* Sc3HfCu2 (space group P4/mmm), (110) surface, 9.0 Å film: HSEsol+SOC near-Fermi-level density of states (DOS, window half-width ≈ 0.2 eV) 0.702 states/eV per atom
* trigonal Ga3AuSc2(11-20) surface (space group #156), slab thickness = 6.5 Å: HSE06 near-Fermi-level density of states (DOS, window half-width ≈ 0.2 eV) 0.521 states/eV per atom
* rhombohedral ZnCuBa2 (space group #160): r²SCAN+SOC near-Fermi-level density of states (DOS, window half-width ≈ 0.2 eV) 0.867 states/eV per atom, average Fermi velocity 3.715 10⁵ m/s
* triclinic Ni7Co4Fe(001) surface (space group #2), slab thickness = 6.0 Å: BEEF-vdW near-Fermi-level density of states (DOS, window half-width ≈ 0.2 eV) 1.087 states/eV per atom, spin polarisation near the Fermi level -78.07 %, largest on-site spin moment 2.779 μ_B
* tetragonal InFeTi2(110) surface (space group #123), slab thickness = 8.2 Å: r2SCAN near-Fermi-level density of states (DOS, window half-width ≈ 0.2 eV) 0.888 states/eV per atom
* Ag (space group Fm-3m), (311) surface, 7.3 Å film: PBEsol+D3(BJ) near-Fermi-level density of states (DOS, window half-width ≈ 0.2 eV) 0.269 states/eV per atom
* tetragonal SnAg(100) surface (space group #87), slab thickness = 10.6 Å: LDA near-Fermi-level density of states (DOS, window half-width ≈ 0.2 eV) 0.436 states/eV per atom
* cubic AlPdPtMg(110) surface (space group #216), slab thickness = 8.7 Å: optB88-vdW near-Fermi-level density of states (DOS, window half-width ≈ 0.2 eV) 0.358 states/eV per atom
* orthorhombic NiPdCo3(001) surface (space group #63), slab thickness = 6.0 Å: PBEsol near-Fermi-level density of states (DOS, window half-width ≈ 0.2 eV) 1.185 states/eV per atom, spin polarisation near the Fermi level -71.20 %, largest on-site spin moment 1.887 μ_B
* In3Sn (space group Pm-3m), (111) surface, 10.8 Å film: PBEsol (remark: doubtful) near-Fermi-level density of states (DOS, window half-width ≈ 0.2 eV) 0.534 states/eV per atom
* monoclinic Zr2Hf4CN5(010) surface (space group #12), slab thickness = 4.8 Å: LDA+SOC near-Fermi-level density of states (DOS, window half-width ≈ 0.2 eV) 0.546 states/eV per atom
* rhombohedral Rh4VMg3 (space group #166): HSE06 near-Fermi-level density of states (DOS, window half-width ≈ 0.2 eV) 0.384 states/eV per atom